Q: What does scalar-relativistic r2SCAN give for a two-atom system of uncharged Xe and Lu in free space (energetically lowest electronic state obtained)?
A: The energy of the next electron configuration found above the lowest (0.4 Å apart) is 0.83 eV, the energy of the next electron configuration found above the lowest (0.45 Å apart) is 0.81 eV, the energy of the next electron configuration found above the lowest (0.5 Å apart) is 0.97 eV, the energy of the next electron configuration found above the lowest (1.2 Å apart) is 0.90 eV, the energy of the next electron configuration found above the lowest (1.3 Å apart) is 0.07 eV and the energy of the next electron configuration found above the lowest (1.4 Å apart) is 0.89 eV.

Task: estimate the scalar-relativistic r2SCAN result for an isolated pair of neutral Cl and Zr atoms (lowest electronic state found).
Answer: energy of the next electron configuration found above the lowest (0.25 Å apart) 0.06 eV, energy of the next electron configuration found above the lowest (0.3 Å apart) 0.08 eV, energy of the next electron configuration found above the lowest (0.35 Å apart) 0.01 eV, energy of the next electron configuration found above the lowest (0.6 Å apart) 0.78 eV, energy of the next electron configuration found above the lowest (0.7 Å apart) 0.15 eV and energy of the next electron configuration found above the lowest (0.8 Å apart) 0.54 eV

Q: What does scalar-relativistic r2SCAN give for a two-atom system of uncharged Br and Pt in free space (energetically lowest electronic state obtained)?
A: The energy of the next electron configuration found above the lowest (0.35 Å apart) is 0.34 eV, the energy of the next electron configuration found above the lowest (0.4 Å apart) is 0.45 eV, the energy of the next electron configuration found above the lowest (1 Å apart) is 0.17 eV, the energy of the next electron configuration found above the lowest (2 Å apart) is 0.61 eV and the energy of the next electron configuration found above the lowest (2.2 Å apart) is 0.25 eV.

Q: What does scalar-relativistic r2SCAN give for a two-atom system of uncharged B and As in free space (energetically lowest electronic state obtained)?
A: The energy of the next electron configuration found above the lowest (0.1 Å apart) is 0.06 eV, the energy of the next electron configuration found above the lowest (1.4 Å apart) is 0.70 eV, the energy of the next electron configuration found above the lowest (1.5 Å apart) is 0.17 eV and the energy of the next electron configuration found above the lowest (1.6 Å apart) is 0.25 eV.

Task: estimate the scalar-relativistic r2SCAN result for an isolated pair of neutral Mg and Lu atoms (lowest electronic state found).
Answer: energy of the next electron configuration found above the lowest (2.2 Å apart) 0.61 eV, energy of the next electron configuration found above the lowest (2.4 Å apart) 0.15 eV, energy of the next electron configuration found above the lowest (2.6 Å apart) 0.18 eV, energy of the next electron configuration found above the lowest (2.8 Å apart) 0.44 eV and energy of the next electron configuration found above the lowest (3 Å apart) 0.30 eV

Q: What does scalar-relativistic r2SCAN give for a two-atom system of uncharged B and Cs in free space (energetically lowest electronic state obtained) (remark: the basis may hold a barely bound electron too tightly)?
A: The energy of the next electron configuration found above the lowest (0.15 Å apart) is 0.07 eV and the energy of the next electron configuration found above the lowest (0.45 Å apart) is 0.02 eV.

Task: estimate the scalar-relativistic r2SCAN result for a two-atom system of uncharged V and Cd in free space (energetically lowest electronic state obtained).
Answer: energy of the next electron configuration found above the lowest (2.4 Å apart) 0.14 eV and energy of the next electron configuration found above the lowest (2.6 Å apart) 0.13 eV

Q: What does scalar-relativistic r2SCAN give for an isolated pair of neutral Mo and In atoms (lowest electronic state found)?
A: The energy of the next electron configuration found above the lowest (0.35 Å apart) is 0.19 eV, the energy of the next electron configuration found above the lowest (0.4 Å apart) is 0.83 eV, the energy of the next electron configuration found above the lowest (0.45 Å apart) is 0.86 eV, the energy of the next electron configuration found above the lowest (0.5 Å apart) is 0.64 eV, the energy of the next electron configuration found above the lowest (0.6 Å apart) is 0.94 eV and the energy of the next electron configuration found above the lowest (0.7 Å apart) is 0.61 eV.

Task: estimate the scalar-relativistic r2SCAN result for a two-atom system of uncharged He and Ir in free space (energetically lowest electronic state obtained).
Answer: energy of the next electron configuration found above the lowest (2.6 Å apart) 0.03 eV and energy of the next electron configuration found above the lowest (2.8 Å apart) 0.02 eV

Task: estimate the scalar-relativistic r2SCAN result for a two-atom system of uncharged Mn and Cu in free space (energetically lowest electronic state obtained).
Answer: energy of the next electron configuration found above the lowest (1.5 Å apart) 0.54 eV, energy of the next electron configuration found above the lowest (1.6 Å apart) 0.66 eV and energy of the next electron configuration found above the lowest (1.8 Å apart) 0.88 eV

Q: What does scalar-relativistic r2SCAN give for a two-atom system of uncharged Sr and Cd in free space (energetically lowest electronic state obtained)?
A: The energy of the next electron configuration found above the lowest (2 Å apart) is 0.11 eV, the energy of the next electron configuration found above the lowest (2.2 Å apart) is 0.38 eV, the energy of the next electron configuration found above the lowest (2.4 Å apart) is 0.34 eV, the energy of the next electron configuration found above the lowest (2.6 Å apart) is 0.09 eV, the energy of the next electron configuration found above the lowest (2.8 Å apart) is 0.15 eV and the energy of the next electron configuration found above the lowest (3 Å apart) is 0.38 eV.

Task: estimate the scalar-relativistic r2SCAN result for a free pair of neutral aluminum atoms (energetically lowest electronic state obtained).
Answer: energy of the next electron configuration found above the lowest (1.2 Å apart) 0.22 eV, energy of the next electron configuration found above the lowest (1.3 Å apart) 0.02 eV, energy of the next electron configuration found above the lowest (1.4 Å apart) 0.28 eV, energy of the next electron configuration found above the lowest (1.5 Å apart) 0.56 eV, energy of the next electron configuration found above the lowest (1.6 Å apart) 0.85 eV and energy of the next electron configuration found above the lowest (2.2 Å apart) 0.75 eV